{"compound": "SrLa2TaS6Cl", "space_group": "P21", "method": "DD-r2SCANH with spin-orbit coupling", "excess of the smallest direct bandgap over the fundamental bandgap at the DD-r2SCANH level [eV]": 0.02}
{"compound": "corundum-type Ta2Mg4O9", "method": "DD-r2SCANH with spin-orbit coupling", "excess of the smallest direct bandgap over the fundamental bandgap at the DD-r2SCANH level [eV]": 0.00}